Computed values

PbGe3SSe3 (Cm), -0.75% uniaxial strain along [010]
functional: PBEsol
energy relative to the unstrained cell: 0.304 meV/atom
uniaxial stress, positive in tension: -0.556 GPa

Ta2WB6 (R-3m), +2% strain along the [11-20] axis, no transverse cell relaxation
functional: PET-OMat-S (machine-learned potential)
energy relative to the unstrained cell: 6.198 meV/atom
uniaxial stress, positive in tension: 10.62 GPa

ordered Zr3Mo0.5W0.5N6 (Cm), ε_[010] = +1.5%, uniaxial
functional: r²SCAN
energy relative to the unstrained cell: 2.751 meV/atom
uniaxial stress, positive in tension: 4.933 GPa

V4Co5Sb5 (I-4), (100)-plane biaxial strain: +2%
functional: r²SCAN
energy relative to the unstrained cell: 10.95 meV/atom
mean in-plane stress, positive in tension: 5.130 GPa

MgZnSiAl2 (I4mm), +1% uniaxial strain along [110]
functional: SevenNet-0 (machine-learned potential)
energy relative to the unstrained cell: 0.312 meV/atom
uniaxial stress, positive in tension: 0.558 GPa

inverse Heusler Ti2FeGa (F-43m), +2.4% strain along the [111] axis, no transverse cell relaxation
functional: PET-OMat-S (machine-learned potential)
energy relative to the unstrained cell: 5.109 meV/atom
uniaxial stress, positive in tension: 4.644 GPa

Mg2Ir2Ga3 (C2/m), (001)-plane biaxial strain: +1.2%
functional: PET-OMat-S (machine-learned potential)
energy relative to the unstrained cell: 1.701 meV/atom
mean in-plane stress, positive in tension: 1.310 GPa

anti-Ruddlesden–Popper Ca4Bi2O, ε_[100] = +0.5%, uniaxial
functional: PET-MAD-S 1.6 (machine-learned potential)
energy relative to the unstrained cell: 0.151 meV/atom
uniaxial stress, positive in tension: 0.396 GPa

ZnSnSb2 (I-42d), -1% biaxial strain in the (110) plane
functional: PBEsol
energy relative to the unstrained cell: 1.808 meV/atom
mean in-plane stress, positive in tension: -0.956 GPa

Ba2Lu2O5 (Ima2), (100)-plane biaxial strain: +0.75%
functional: MACE-MPA-0 (machine-learned potential)
energy relative to the unstrained cell: 0.855 meV/atom
mean in-plane stress, positive in tension: 0.997 GPa

orthorhombic CsPbBr3 (Pnma), +1% uniaxial strain along [001]
functional: PBEsol
energy relative to the unstrained cell: 0.187 meV/atom
uniaxial stress, positive in tension: 0.169 GPa

stannite Cu2ZnSiTe4 (I-42m), +3% biaxial strain in the (110) plane
functional: PBEsol
energy relative to the unstrained cell: 14.95 meV/atom
mean in-plane stress, positive in tension: 3.047 GPa

VCrMnGe (F-43m), -1.2% uniaxial strain along [110]
functional: PET-OMat-S (machine-learned potential)
energy relative to the unstrained cell: 1.448 meV/atom
uniaxial stress, positive in tension: -3.046 GPa

NiPt3Si8 (Pm-3m), +2.4% equibiaxial strain in (110), other strain components zero
functional: PET-OMAD-S (machine-learned potential)
energy relative to the unstrained cell: 15.92 meV/atom
mean in-plane stress, positive in tension: 6.646 GPa

Al2B3As3Sb2 (Imm2), ε_[010] = +2%, uniaxial
functional: PET-OMat-S (machine-learned potential)
energy relative to the unstrained cell: 2.949 meV/atom
uniaxial stress, positive in tension: 2.414 GPa

kesterite-type CZTSe, -3% strain along the [100] axis, no transverse cell relaxation
functional: vdW-DF2
energy relative to the unstrained cell: 4.713 meV/atom
uniaxial stress, positive in tension: -1.885 GPa